Computed values

The (101̄0) surface of AuZn₅ in No. 189 (t_film = 16.5 Å) was studied in hybrid DFT (HSE06), where its calculated bandgap equals 0.00 eV.
Within DFT-PBEsol, TiIr7 in Fm-3m is found to have a density of states within about 0.4 eV of the Fermi energy of 0.755 states/eV per atom.
The (100) surface of CrPd₂Au₆ in No. 12 (t_film = 11.5 Å) was studied in hybrid DFT (HSE06) (remark: not the ground state), where its net magnetic moment μ equals 0.49 μB per atom.
A neutral Ge vacancy in Mn2CuGe in P4/mmm (32-atom cell, from the pure elements) was studied in DFT (r2SCAN), where its formation energy E_f equals 2.03 eV.